Within r²SCAN, niobium substituting for vanadium in TiVMo6 (P4/mmm) (site fraction 1/4) is found to have a lattice parameter along the a axis of 4.436 Å, a cell length c of 6.277 Å, an average distance from the dopant site to its 8 nearest neighbors of 2.734 Å and a per-atom volume change ΔV/V_0 of 0.972 %.
A (10-11) film of Co2PtNi2 (about 9 Å thick (on the ordered crystal's own axes)) was studied in HSE06, where its density of states within about 0.2 eV of the Fermi energy equals 0.279 states/eV per atom, its spin polarisation in the vicinity of the Fermi level equals -9.41 % and its highest spin moment of any atom equals 2.361 Bohr magnetons.
Within r²SCAN, TaIr7 (Fm-3m) is found to have a lattice parameter along the a axis of 7.744 Å.
Within BLYP, ordered Mg0.5Zn0.5Ag2SiS4 (Amm2) is found to have an electron effective mass m* of 0.22 m₀.
A sheet of AgSb2Te4 (R-3m) (2L) was studied in PBEsol+D3(BJ), where its calculated band gap equals 0.00 eV.
ordered Cd0.8Zn0.2Se0.4Te0.6 (R3m) was studied in HSE12, where its calculated band gap equals 1.44 eV.
Within r²SCAN, the AuCoS2 (10-10) surface (R-3m) (3.8 Å thick film) is found to have a surface energy per unit area of 0.88 J/m².
Within r²SCAN, a neutral nickel antisite on the gold site in NiAu2Zn (P4/mmm) (pure-element reservoirs, 32-atom supercell) is found to have a formation energy E_f of 0.33 eV.
the InAsO4 (110) surface (I4_1/amd) (9.7 Å thick film) was studied in LDA, where its conduction band minimum below the vacuum level equals 6.24 eV.
Within MS-PBEl, Cd substituting for Cu (site 1 of 2) in Cu3AsS3Se (Cm) (1 in 12) is found to have a density of states within about 0.4 eV of the Fermi energy of 0.250 states/eV per atom.
Sn2InSbTe5 (P2_1) was studied in HSE06, where its electron effective mass m* equals 0.36 m₀.
Ba2Y2LiCuSe6 (Pm) was studied in r²SCAN, where its calculated band gap equals 1.21 eV.
Within WC, the ordered Mg0.25Cd0.25Hg0.5Te (11-20) surface (R3m) (6.9 Å thick film) is found to have an E_vac − E_VBM of 5.09 eV.
Iridium substituting for arsenic (3-fold site) in As2Se3 (C2/m) (site fraction 1/12) was studied in TPSS (remark: doubtful: it includes the strain energy of another functional's geometry), where its energy of substitution equals 0.75 eV.
Within MS-B86bl, IrPt3Si4 (Pm) (remark: doubtful: it includes the strain energy of another functional's geometry) is found to have an E_f of -0.71 eV/atom.
FeBi2 (I4/mcm) was studied in PET-OMat-S (machine-learned potential), where its E_f equals 0.31 eV/atom.